Simulation summary

Q: What does rev-vdW-DF2 give for NH2NH adsorbed on Ru(0001) precovered with 2.9 tmm per nm² (1.02 nm² cell, tmm: trimethylenemethane) (remark: this method missed its lab check on clean surfaces)?
A: The ΔE_form (ref. NH3(g) and H2(g)) is 1.04 eV and the ΔE_ads relative to the clean surface (positive = weaker adsorption) is 1.00 eV.

Task: estimate the optB88-vdW//rev-vdW-DF2 result for CH2 adsorbed on Si-terminated MnP-type RhSi(011) (axes b < a < c) precovered with 8.8 CH3 per nm² (1.58 nm² of surface per periodic cell) (remark: the same calculation in rev-vdW-DF2 missed its lab check on clean surfaces; the layer has a lower arrangement that the search missed; the search may have missed a lower arrangement of the layer).
Answer: ΔE_form (ref. CH4(g) and H2(g)) 1.66 eV

Q: What does HSE06 give for Ga vacancy near the pseudomorphic Al0.25Ga0.75N/GaN(0001) interface (1.0 Å inside GaN from interface 1 (GaN Ga face (0001) against Al0.25Ga0.75N), bonded to 4 N, EF at the top of the GaN valence band, μ_Ga = μ(α-Ga)) (remark: one site in one model; a broken-symmetry spin state; a hybrid's energy for a metal is a doubtful reference; not checked against measurements)?
A: The defect formation energy in charge state +1 is 7.14 eV.

Q: What does optB88-vdW//rev-vdW-DF2 give for SiH3SiHSiH3* on Si-terminated C54-TiSi2(111) with 3.7 preadsorbed N(CH3)2* per nm² (1.36 nm² of surface per periodic cell) (remark: the same calculation in rev-vdW-DF2 missed its lab check on clean surfaces; the surface itself rearranges; the layer rearranges into a higher form than its reference, and a lower one may exist)?
A: The ΔE_form (ref. SiH4(g) and H2(g)) is 0.07 eV and the ΔE_ads relative to the clean surface (positive = weaker adsorption) is 0.77 eV.

Q: What does rev-vdW-DF2 give for Zr(C2H4)F3/D0_23-ZrAl3(110) (Al-terminated) (remark: this method missed its lab check)?
A: The formation energy relative to Zr(s), CH4(g), HF(g) and H2(g) is -5.22 eV.

Task: estimate the HSE06 result for a-HfO2/a-Al2O3 interface with a nearby oxygen vacancy (5.5 Å from interface 1 on the amorphous HfO2 side, bonded to 3 Hf atoms, EF at the valence-band top of amorphous HfO2, relative to molecular O2) (remark: one site in one model; not converged with the cell's size; not checked against measurements).
Answer: defect formation energy in charge state +1 2.17 eV

Task: estimate the HISS result for O interstitial in an amorphous Ga-Zn mixed oxide (Ga:Zn = 5:1 by moles of metal) (site hosting a peroxide anion at net defect charge 0, cation–O distances 1.98 Å (Ga) and 2.02 Å (Zn) for one atom, 1.89 Å (Ga) and 2.06 Å (Zn) for the other, electron chemical potential at the CBM, ½O2 reference state) (remark: a learned potential made the glass; not checked against measurements, and a related check on crystals missed; a single hole may be bound too weakly; one site in one model).
Answer: formation energy in charge state -1 -0.76 eV

Q: What does HISS give for the Ti_Si defect near the polar-face SiO2/4H-SiC interface (1.3 Å into the 4H-SiC from interface 2, the C face, (000-1), of 4H-SiC against SiO2, at a site bonded to 4 C, Fermi level at the VBM of 4H-SiC, against hcp Ti and Si) (remark: one site in one model; includes a wider rearrangement of the stack; not converged with the cell's size; its depth differs with its charge; a hybrid's energy for a metal is a doubtful reference; not checked against measurements)?
A: The defect formation energy in charge state -3 is 11.70 eV.